DFT results

the second transition state in the aqueous cleavage of the Si-N bond of Si(NH2)F2-N(SiH3)2 (a cluster model of silicon nitride) by F⁻ with NH4⁺, 3 further explicit waters, etchant at 1 mol/L, its parts already together, associative path; at this point: H transfer; ωB97M-V/SMD//B3LYP-D4; Si-N WBO (bond to leaving group): 0.74; intrinsic atomic orbital partial charge on the central silicon atom: 1.94 e; leaving-nitrogen IAO charge: -1.33 e
third transition state in the aqueous cleavage of the Si-N bond of Si(OSiH3)2(NH2)-NHSiH3 (a cluster model of silicon oxynitride) by HF2⁻ with NH4⁺, 3 further explicit waters, etchant at 1 mol/L, its parts already together, associative path; at this point: H transfer; ωB97M-V/SMD//B3LYP-D4; Si-N WBO (bond to leaving group): 0.56; intrinsic atomic orbital partial charge on the central silicon atom: 1.83 e; leaving-nitrogen IAO charge: -1.06 e
TS2 (aqueous Si–N cleavage by HF2⁻, Si(OH)3-N(CH3)SiH3 cluster model of SiCN), 3 further explicit waters, etchant at 1 mol/L, associative path; at this point: Si-N breaks; ωB97M-V/SMD//B3LYP-D4; Si-N WBO (bond to leaving group): 0.22; intrinsic atomic orbital partial charge on the central silicon atom: 1.93 e; leaving-nitrogen IAO charge: -0.82 e
the first intermediate in the aqueous cleavage of the Si-N bond of Si(NHSiH3)2(NH2)-NHSiH3 (a cluster model of silicon nitride) by H3PO4 with H3O⁺, 3 further explicit waters, etchant at 1 mol/L, its parts already together, associative path; at this point: adduct; ωB97M-V/SMD//B3LYP-D4; Si-N WBO (bond to leaving group): 0.72; intrinsic atomic orbital partial charge on the central silicon atom: 1.71 e; leaving-nitrogen IAO charge: -1.16 e; Wiberg bond index of the newly formed Si–O bond: 0.40
first transition state in the aqueous cleavage of the Si-N bond of Si(NHSiH3)2(NH2)-NH2 (a cluster model of silicon nitride) by F⁻ with NH4⁺, 3 further explicit waters, etchant at 1 mol/L, its parts already together, associative path; at this point: Si-F forms; ωB97M-V/SMD//B3LYP-D4; Si-N WBO (bond to leaving group): 0.83; intrinsic atomic orbital partial charge on the central silicon atom: 1.75 e; leaving-nitrogen IAO charge: -1.00 e; Wiberg bond order (WBO) of the forming silicon–fluorine bond: 0.15
transition state 1 of the Si(NH2)(OH)2-NHSiH3 + H2PO4⁻ reaction in water (Si-N cleavage, silicon nitride cluster model), 3 further explicit waters, etchant at 1 mol/L, associative path; at this point: Si-O forms; ωB97M-V/SMD//B3LYP-D4; Si-N WBO (bond to leaving group): 0.82; intrinsic atomic orbital partial charge on the central silicon atom: 1.85 e; leaving-nitrogen IAO charge: -1.18 e; Wiberg bond order (WBO) of the forming silicon–oxygen bond: 0.17
second transition state in the aqueous cleavage of the Si-N bond of Si(CH3)2(NH2)-NHSiH3 (a cluster model of SiCN) by two HF, 3 further explicit waters, etchant at 1 mol/L, its parts already together, associative path; at this point: 2 H transfers; ωB97M-V/SMD//B3LYP-D4; Si-N WBO (bond to leaving group): 0.68; intrinsic atomic orbital partial charge on the central silicon atom: 1.63 e; leaving-nitrogen IAO charge: -1.08 e
the second transition state in the aqueous cleavage of the Si-N bond of Si(NH2)3-N(SiH3)2 (a cluster model of silicon nitride) by water (helped by acetic acid), 3 further explicit waters, etchant at 1 mol/L, associative path; at this point: H transfer; ωB97M-V/SMD//B3LYP-D4; Si-N WBO (bond to leaving group): 0.66; intrinsic atomic orbital partial charge on the central silicon atom: 1.70 e; leaving-nitrogen IAO charge: -1.33 e
first transition state in the aqueous cleavage of the Si-N bond of Si(SiH3)3-NHSiH3 (a cluster model of silicon-rich nitride) by water, 3 further explicit waters, in pure water, associative path; at this point: Si-O forms and 2 H transfers; ωB97M-V/SMD//B3LYP-D4; Si-N WBO (bond to leaving group): 0.72; intrinsic atomic orbital partial charge on the central silicon atom: 0.67 e; leaving-nitrogen IAO charge: -1.12 e; Wiberg bond order (WBO) of the forming silicon–oxygen bond: 0.39
first saddle point on the reaction path for Si–N bond breaking by water with NH3 assistance in the water-solvated SiCN model cluster Si(CH3)2(NH2)-NHSiH3, 3 further explicit waters, etchant at 1 mol/L, associative path; at this point: Si-O forms and H transfer; ωB97M-V/SMD//B3LYP-D4; Si-N WBO (bond to leaving group): 0.81; intrinsic atomic orbital partial charge on the central silicon atom: 1.60 e; leaving-nitrogen IAO charge: -1.16 e; Wiberg bond order (WBO) of the forming silicon–oxygen bond: 0.07